Calculated properties

With rev-vdW-DF2, we obtain for KTl₂Li₃I₃Br₃ in Cm (remark: doubtful: it includes the strain energy of another functional's geometry) an energy of mixing from TlLiIBr and KLiIBr in the R3m structure of -0.042 meV/atom. With HSEsol, we obtain for K2TlLi3I3Br3 in Cm (remark: doubtful: it includes the strain energy of another functional's geometry) an energy of mixing from TlLiIBr and KLiIBr in the R3m structure of -0.873 meV/atom.